Simulation summary

compound  space group  functional  electronic DOS in a window of about ±0.2 eV centered on the Fermi energy [states/eV per atom]
palladium cobalt nickel germanide (Pd2CoNiGe2)  #115  SCAN  0.388